[HSE06] wurtzite AlN (space group P6_3mc), Y_Al-Y_Al complex, charge -1, spin 1/2, about Cs symmetry, nucleus: Al with 4 N at 1.85 to 1.90 Å, 3.18 Å from the atom with the most spin, mean of 2 alike (remark: rough, as it's sensitive to the k-mesh; the isotropic part lacks core polarization): ²⁷Al isotropic hyperfine coupling constant = 20.5 MHz, b(²⁷Al) = (A∥ − A_iso)/2 = 0.67 MHz
[r2SCAN on HSE06 geometries] α-Al2O3, C_O-Cu_i complex, charge +1, spin 1, about C1 symmetry, nucleus: Al with 5 O at 1.84 to 2.10 Å and 1 C at 1.97 Å, 1.97 Å from the atom with the most spin (remark: the isotropic part lacks core polarization): ²⁷Al isotropic hyperfine coupling constant = 11.2 MHz, b(²⁷Al) = (A∥ − A_iso)/2 = 3.18 MHz